DFT results

We ran r2SCAN on HfRu3B (space group Pm-3m, #221) and found that its density is 11.95 g/cm³, its energy above competing phases is 19 meV/atom, its cohesive energy is 6.81 eV/atom and its states at Fermi level is 0.40 per eV per atom. When K2ZnSnSe4 (space group I-42m, #121) is calculated with r2SCAN, the formation energy is -1.00 eV per atom. When Er3OS2F3 (space group Cc, #9) is calculated with r2SCAN, the bulk modulus is 122 GPa. When TaVC(10-2) surface (space group P2/m, #10) is calculated with r2SCAN, the surface energy is 2.70 J/m².